Q: What does r²SCAN on HSE06 geometries give for the Cr_Al defect in alpha-Al₂O₃ (charge +1, spin 1, about C1 symmetry, nucleus: Cr with 6 O at 1.84 to 1.96 Å, part of the defect and with the most spin) (remark: transition-metal guests' couplings missed their lab check; the orbital term is left out, and may be large; in a test radical the isotropic part was over 25% off the all-electron value)?
A: The b(⁵³Cr) (hyperfine convention A∥ = a_iso + 2b) is 9.07 MHz.